Simulation summary

CuIn5Se8 (P-42m), (001) biaxial strain, ε = -2% by PET-OMAD-S (machine-learned potential) → E(ε) − E(0) 3.115 meV atom⁻¹, average in-plane stress (tensile positive) -0.950 GPa
Hg3Zn2Se2Te3 (R3m), -1.2% uniaxial strain along [11-20] by PET-OMAD-S (machine-learned potential) → E(ε) − E(0) 0.634 meV atom⁻¹, stress along the uniaxial loading direction (positive for tension) -0.532 GPa
LiCH3O3 (Pna21), -0.5% biaxial strain in the (001) plane by MACE-MPA-0+D3(BJ) (machine-learned potential) → E(ε) − E(0) 0.043 meV atom⁻¹, average in-plane stress (tensile positive) -0.141 GPa
ordered W0.25Mo0.75Te2 (Imm2), (010) biaxial strain, ε = -0.5% by rev-vdW-DF2 → E(ε) − E(0) 0.647 meV atom⁻¹, average in-plane stress (tensile positive) -0.761 GPa
Pb2MgS2Se (P-3m1), +2% biaxial strain in the (0001) plane by PBEsol → E(ε) − E(0) 4.902 meV atom⁻¹, average in-plane stress (tensile positive) 1.704 GPa
cubic perovskite potassium niobate, (001)-plane biaxial strain: +3%, cell clamped out of plane by PET-MAD-S 1.6+D3(BJ) (machine-learned potential) → E(ε) − E(0) 27.83 meV atom⁻¹, average in-plane stress (tensile positive) 11.01 GPa
ordered Mg0.5Zn0.5Al2O4 (F-43m), (001)-plane biaxial strain: +3.6%, cell clamped out of plane by PBEsol → E(ε) − E(0) 30.92 meV atom⁻¹, average in-plane stress (tensile positive) 13.45 GPa
VTaCSi (R3m), +2.4% biaxial strain in the (0001) plane by MACE-MPA-0 (machine-learned potential) → E(ε) − E(0) 11.73 meV atom⁻¹, average in-plane stress (tensile positive) 6.012 GPa
silica (SiO2) (Pna21), strained +1.5% in shear between [100] and [010] by MACE-MPA-0 (machine-learned potential) → E(ε) − E(0) 0.272 meV atom⁻¹, tangential stress 0.375 GPa
Zr4Cu4HgGe (Cmmm), +1% biaxial strain in the (010) plane, other dimensions held by SevenNet-0 (machine-learned potential) → E(ε) − E(0) 2.993 meV atom⁻¹, average in-plane stress (tensile positive) 2.684 GPa
Ge5C7 (Cm), (010) biaxial strain, ε = -0.75% by PET-OMAD-S (machine-learned potential) → E(ε) − E(0) 0.899 meV atom⁻¹, average in-plane stress (tensile positive) -1.579 GPa
TaNbN2 (Imm2), +3% uniaxial strain along [001] by MACE-MPA-0 (machine-learned potential) → E(ε) − E(0) 15.38 meV atom⁻¹, stress along the uniaxial loading direction (positive for tension) 14.94 GPa
ordered Sc0.5Al0.5N (P4/mmm), (110) biaxial strain, ε = -2% by PET-OMat-S (machine-learned potential) → E(ε) − E(0) 12.03 meV atom⁻¹, average in-plane stress (tensile positive) -9.853 GPa
Ta2NbSi6 (C222), (001) biaxial strain, ε = +1.6% by PET-OMAD-S (machine-learned potential) → E(ε) − E(0) 7.454 meV atom⁻¹, average in-plane stress (tensile positive) 5.050 GPa
TiTaAl2 (P3m1), (0001) biaxial strain, ε = +2.4% by EAM (force field) (remark: doubtful: it relaxed to a cell whose proportions differ from the given one's by over 8%) → E(ε) − E(0) 9.604 meV atom⁻¹, average in-plane stress (tensile positive) 3.308 GPa
SiGeC14 (Imm2), +1.5% biaxial strain in the (100) plane, other dimensions held by PBE (remark: doubtful) → E(ε) − E(0) 7.987 meV atom⁻¹